At the PBE0-D3(BJ)/SMD//B3LYP-D4 level, Si-N scission by HF (aqueous, H-rich nitride or polysilazane cluster model SiH$_{2}$(NH$_{2}$)-NHSiH$_{3}$) (3 additional explicit water molecules, 1 M etchant, associative mechanism) (remark: this method missed its lab check; in ωB97M-V/SMD it lies below a neighboring minimum, so is no barrier from that side) shows a Gibbs energy of the third transition state relative to the separated reactants (Si-N breaks, 25 °C) of -39.0 kJ/mol.
According to r2SCAN molecular dynamics, the recoil ejection of SiCl3 from the surface of (111)-oriented Si slab with one Si-H bond per top atom, to which 3.5 HCl per nm² is then added (COM kick to SiCl$_{3}$ along the outward normal, 1 Si-Si bond to slab, group's Si at depth 1.10 Å from topmost atom, A$_{cell}$ = 1.15 nm², T = 0 K) (remark: this method missed its lab check on differences between elements' cohesive energies; the threshold for a recoil of one of its atoms alone could be quite different) has a threshold recoil energy of 3.77 eV and a ratio of the threshold recoil energy to the frozen-atom removal energy of 1.35.